Calculated properties

crystal & symmetry & case & functional & remark & result \\
\hline
Fe3Ta2V & R-3m & +4.5% biaxial strain in the (0001) plane, other dimensions held & DFT-PBEsol & - & density of states within about 0.2 eV of the Fermi level 1.204 states/eV per atom; spin polarisation near the Fermi level -5.90 %; largest spin moment on one atom 0.966 μB; orbital moment of the most magnetic element 0.084 μB; energy relative to the unstrained cell 82.90 meV/atom; mean in-plane stress, positive in tension 20.92 GPa \\
Y2Sc2O & P4/mmm & at 4 GPa & LAK & - & density of states within about 0.2 eV of the Fermi level 0.927 states/eV per atom \\
Ag3Co3CuRh & P-4m2 & - & DFT (r2SCAN) & - & density of states within about 0.2 eV of the Fermi level 0.767 states/eV per atom; spin polarisation near the Fermi level -66.22 %; largest spin moment on one atom 2.065 μB \\
Ag2AlTi & Fm-3m & on the lattice of TiCu2Al & PBEsol+SOC & - & density of states within about 0.2 eV of the Fermi level 0.521 states/eV per atom; mean Fermi velocity 4.459 10⁵ m/s \\
CoIr2Mo & Cmcm & +0.75% biaxial strain in the (001) plane & DFT-PBEsol & - & density of states within about 0.2 eV of the Fermi level 0.875 states/eV per atom; energy relative to the unstrained cell 2.929 meV/atom; mean in-plane stress, positive in tension 4.745 GPa \\
Ta & Fd-3m & - & hybrid DFT (HSE06) & - & density of states within about 0.2 eV of the Fermi level 0.641 states/eV per atom \\
zeta′-Au5Sn & - & +3% biaxial strain in the (0001) plane & WC & doubtful: the k-mesh, or the interpolation on it, may be too coarse & density of states within about 0.2 eV of the Fermi level 0.344 states/eV per atom \\
AlPd5 & Cmmm & - & WC & doubtful: the average over energy may be far from the value at the Fermi level itself, and can even change the other way & density of states within about 0.2 eV of the Fermi level 0.894 states/eV per atom \\
CaYSeS & P4mm & - & DFT-PBEsol & - & density of states within about 0.2 eV of the Fermi level 0.281 states/eV per atom; shear modulus (Hill average) 47.26 GPa; Young's modulus (Hill average) 117.3 GPa; elastic constant C11 132.7 GPa; elastic constant C12 73.26 GPa; elastic constant C13 19.63 GPa \\
BIr & Cmcm & +3% biaxial strain in the (010) plane & DFT (r2SCAN) & - & density of states within about 0.2 eV of the Fermi level 0.097 states/eV per atom; energy relative to the unstrained cell 35.68 meV/atom; mean in-plane stress, positive in tension 15.98 GPa \\
CGaHfNb & P-6m2 & - & HSEsol & - & density of states within about 0.2 eV of the Fermi level 0.234 states/eV per atom \\
Al2NiRh & Pmma & - & r2SCAN+rVV10 & - & density of states within about 0.2 eV of the Fermi level 0.429 states/eV per atom \\
Rh5Pd2Zn & I4/mmm & on the lattice of Pt5Pd2Zn & optPBE-vdW & - & density of states within about 0.2 eV of the Fermi level 1.588 states/eV per atom \\
HfS6TaZr & P3m1 & at 0.5 GPa & DFT-PBEsol & - & density of states within about 0.2 eV of the Fermi level 0.281 states/eV per atom \\
Al2AsB2N3 & P3m1 & on the lattice of Ga2B2N3As & hybrid DFT (HSE06) & - & density of states within about 0.2 eV of the Fermi level 0.096 states/eV per atom \\
N2SiZn & R-3m & - & DFT-PBEsol & - & density of states within about 0.2 eV of the Fermi level 0.191 states/eV per atom; mean Fermi velocity 2.500 10⁵ m/s \\
Au3In2Ni & P3m1 & - & DFT-PBEsol & - & density of states within about 0.2 eV of the Fermi level 0.420 states/eV per atom \\
Co2Si2V & I4/mmm & - & MS1 & - & density of states within about 0.2 eV of the Fermi level 0.496 states/eV per atom \\
MoNbSe6W & Cm & - & HSE06+D3(BJ) & - & density of states within about 0.2 eV of the Fermi level 0.321 states/eV per atom \\
SrCa4Ag5 & P4/mmm & +1% biaxial strain in the (001) plane, other dimensions held & DFT (r2SCAN) & doubtful & density of states within about 0.2 eV of the Fermi level 0.684 states/eV per atom \\
Al5Cu4Rh & C2/m & - & HISS & - & density of states within about 0.2 eV of the Fermi level 0.215 states/eV per atom \\
Sc5Ag4Sn & P4/mmm & on the lattice of Sc5Ag4Al & hybrid DFT (HSE06) & doubtful: the average over energy may be far from the value at the Fermi level itself, and can even change the other way & density of states within about 0.2 eV of the Fermi level 0.535 states/eV per atom \\
antiperovskite InLa3N & Pm-3m & +3% biaxial strain in the (001) plane & DFT-PBEsol & - & density of states within about 0.2 eV of the Fermi level 0.536 states/eV per atom; energy relative to the unstrained cell 21.06 meV/atom; mean in-plane stress, positive in tension 4.131 GPa \\
Cu4ReTe3Se & Cm & on the lattice of Cu4MnTe3Se & DFT-PBEsol & - & density of states within about 0.2 eV of the Fermi level 0.926 states/eV per atom; spin polarisation near the Fermi level 0.97 %; largest spin moment on one atom 0.422 μB \\